Calculated properties

According to HSE, tetragonal P42/nmc Hf0.5Zr0.5O2 with Fe substituting 12.5% of the cation sites and charge-compensating vacancies on 3.12% of the O sites (zero external stress, random alloy modelled by one Hf14Zr14Fe4O62 SQS) (remark: the same calculation in r2SCAN+rVV10 missed its lab check; the tetragonal cell is distorted, and is tetragonal only on average) has an orientationally averaged static dielectric constant, clamped cell of 27.0, a lowest principal low-frequency permittivity at constant strain, electronic plus ionic of 23.0, an intermediate principal static κ at fixed strain of 28.7 and a greatest principal value of the static relative permittivity tensor at zero strain change of 29.4.
According to ωB97M-V/C-PCM//B3LYP-D4, the aqueous reaction with reactants H2O2 and GeCl(OH)2(OGeH3) and products GeCl(OH)2(OOH) and GeH3(OH) (1 mol dm⁻³ in pure water, undissociated forms, no explicit solvent) (remark: checked against only a few measurements) has a ΔG_rxn at 25 °C of 22.8 kJ/mol.
At the r²SCAN level, V_O near the Al2O3/GaN(0001) interface (1.7 Å into amorphous Al2O3 from interface 2 (N face, (000-1), of GaN), site bonded to 3 Al, EF at the GaN VBM, relative to O2 molecules) (remark: one site in one model; a lower structure may be missing; not checked against measurements) shows an E^f (q = +2) of 2.93 eV.
At the DD-RSH-CAM level, the Ga_{Cd} defect in cubic CdS in F-43m (remark: a further charge may be stable; this method missed its lab check) shows an upper limit of the stable charge-state range of 1 e and a lower limit of the stable charge states of 0.00 e.
According to transition-state theory on ωB97M-V//PBE0-D3(BJ), the gas-phase reaction Mo(OEt)4 → Mo(OH)(OEt)3 + C2H4 (remark: not checked against measurements) has a decadic logarithm of k∞ in s⁻¹ at a temperature of 200 °C of -15.0, a decadic logarithm of k∞ in s⁻¹ at a temperature of 300 °C of -10.0 and a decadic logarithm of k∞ in s⁻¹ at a temperature of 400 °C of -6.4.
At the LAK level, Al3Ni5 in Cmmm (axes labelled so that a is shorter than b) (remark: not checked against measurements) shows a Sharvin conductance per unit area through the (001) plane of 0.634 ×10¹⁵ S/m², a Sharvin conductance per unit area through the (100) plane of 0.678 ×10¹⁵ S/m², a Sharvin conductance per unit area through the (010) plane of 0.423 ×10¹⁵ S/m², a Sharvin conductance per unit area through the (110) plane of 0.579 ×10¹⁵ S/m², a Sharvin conductance per unit area through the (101) plane of 0.633 ×10¹⁵ S/m² and a Sharvin conductance per unit area through the (011) plane of 0.604 ×10¹⁵ S/m².
At the detailed balance with unit sticking on RPBE//rev-vdW-DF2 level, AlF3 on the Al/Ir-terminated (110) surface of IrAl (remark: the same calculation in rev-vdW-DF2 missed its lab check on binding energies) shows a log10 of the desorption rate constant in s⁻¹ at 200 °C of 1.5, a log10 of the desorption rate constant in s⁻¹ at 300 °C of 4.1 and a log10 of the desorption rate constant in s⁻¹ at 400 °C of 6.0.
At the DD-r2SCAN level, the Sr_{Al} defect in AlN (global-minimum configuration found for each charge state) (remark: not checked against measurements) shows a relaxation volume at charge +1, Fermi level at the top of the valence band of 16.3 Å³, a relaxation volume ΔV_rel of the +1 charge state, Fermi energy at the conduction band edge of 23.3 Å³, a strain derivative of the defect formation energy, dE_f/dε, for biaxial tension in the (001) plane, q = +1, EF at the VBM of -242 meV/%, a rate of change of the formation energy with uniaxial-stress tensile strain along [100], q = +1, Fermi energy at the valence band edge, lowest value over orientations of -92 meV/% and a formation energy change per unit tensile strain under [100] uniaxial stress, highest value over orientations, q = +1, EF at the valence band maximum of -83 meV/%.
According to ωB97M-V/SMD//B3LYP-D4, the aqueous cleavage of the Si-Si bond of Si(SiH3)2(OH)-SiH3 (a cluster model of silicon) by water (no further explicit waters, etchant at 1 mol/L, direct path with no adduct) (remark: this method missed its lab check; the change with temperature is unreliable) has a largest free energy barrier at 80 °C measured from the reactants or any preceding minimum of 151.6 kJ/mol, a log10 of the Eyring rate constant per bond (s⁻¹) in pure water at 80 °C of -9.6, a largest free energy barrier at 160 °C measured from the reactants or any preceding minimum of 159.2 kJ/mol and a log10 of the Eyring rate constant per bond (s⁻¹) in pure water at 160 °C of -6.2.
At the ωB97M-V//ωB97X-D3(BJ) level, dissociative electron capture by gaseous SnBrI to give SnI⁻ and atomic bromine (remark: not checked against measurements) shows a reaction threshold energy from thermochemistry at 0 K of 1.70 eV.
According to r2SCAN+rVV10, cerium-doped Hf0.5Zr0.5O2, monoclinic P21/c polymorph, 6.25% cation-site doping (zero external stress, random alloy modelled by one Hf15Zr15Ce2O64 SQS) has an effective CN of O of 3.4 and an average bond length of O of 2.143 Å.
At the optB88-vdW//r2SCAN+rVV10 level, the reaction O-H* + Hf(NMe2)4 → O-Hf(NMe2)3* + HNMe2 (Hf(NMe2)4 = tetrakis(dimethylamido)hafnium) at a full inhibitor layer of ethanol (bound by EtOH + OH* → C2H5O* + H2O; 3.4 per nm²) on amorphous MoO3 with an OH density of 4.1 nm⁻², as a model of native Mo oxide (1.46 nm² surface unit cell) (remark: not checked against measurements; may be too low, as electrons probably enter the slab's coarsely sampled conduction band; one patch of a glass that a learned potential made) shows a ΔE_rxn (separated reactants → separated products) of -1.75 eV.